DFT results

Within r2SCAN, the 12 In atoms in non-crystalline In-Ga oxide of metal composition In:Ga = 1:5 (non-defective cell, melt-quench realization 3) (remark: not checked against measurements; a learned potential made the glass) is found to have an rms deviation of per-atom initial-state In 1s shifts from their mean of 0.34 eV, a lowest In 1s binding energy relative to the mean over In atoms (initial state) of -0.41 eV and a maximum initial-state In 1s binding-energy shift relative to the mean over these atoms of 0.55 eV.
The 18 In atoms in amorphous InGaZnO_x (In/Ga/Zn molar ratio 1/2/1) (non-defective cell, melt-quench realization 5) was studied in r2SCAN (remark: not checked against measurements; a learned potential made the glass), where its rms deviation of per-atom initial-state In 1s shifts from their mean equals 0.30 eV, its lowest In 1s binding energy relative to the mean over In atoms (initial state) equals -0.49 eV and its maximum initial-state In 1s binding-energy shift relative to the mean over these atoms equals 0.47 eV.
The 12 In atoms in amorphous InGaZnO_x (In/Ga/Zn molar ratio 1/4/1) (non-defective cell, melt-quench realization 8) was studied in r2SCAN (remark: not checked against measurements; a learned potential made the glass), where its rms deviation of per-atom initial-state In 1s shifts from their mean equals 0.31 eV, its lowest In 1s binding energy relative to the mean over In atoms (initial state) equals -0.48 eV and its maximum initial-state In 1s binding-energy shift relative to the mean over these atoms equals 0.67 eV.
The 12 In atoms in amorphous InGaZnO_x (In/Ga/Zn molar ratio 1/1/4) (non-defective cell, melt-quench realization 5) was studied in r2SCAN (remark: not checked against measurements; a learned potential made the glass), where its rms deviation of per-atom initial-state In 1s shifts from their mean equals 0.28 eV, its lowest In 1s binding energy relative to the mean over In atoms (initial state) equals -0.65 eV and its maximum initial-state In 1s binding-energy shift relative to the mean over these atoms equals 0.53 eV.